DFT results

1. Mn3Ni2Rh(11-20) slab [P-3m1]: r²SCAN work function φ 4.40 eV
2. Sr2Rh(1 0 0) slab [I4/m]: r²SCAN work function φ 2.40 eV
3. Ag2Hg(0 3 1) slab [Immm]: r²SCAN work function φ 4.48 eV
4. LaRu2Sn2 [P4/nmm], (211) surface: r²SCAN work function φ 3.89 eV